| formula | case | method | remark | areal number density of film Hf to electrode N contacts [per nm²] | shortest Hf(film)–N(electrode) distance [Å] | mean interfacial bond length between film Hf and electrode N [Å] | areal number density of film Zr to electrode Ta contacts [per nm²] | shortest Zr(film)–Ta(electrode) distance [Å] | mean interfacial bond length between film Zr and electrode Ta [Å] |
|---|---|---|---|---|---|---|---|---|---|
| (100)-oriented tetragonal Hf<sub>0.5</sub>Zr<sub>0.5</sub>O<sub>2</sub> film (P42/nmc) sandwiched between short-circuited tantalum-terminated TaN(111) electrodes | 8 cation planes thick, ordered alloy, clamped to the polar phase's lattice, pseudocubic indices, fourfold axis in the plane along the polar phase's long axis, rock-salt TaN strained to fit the film, abrupt single-domain model, at the narrower of its two interfaces | r2SCAN+rVV10 | not checked against measurements; some inner layers became distorted; an electrode reconstructed; the film reconstructed here | 1.3 | 2.25 | 2.25 | 16.4 | 2.76 | 3.54 |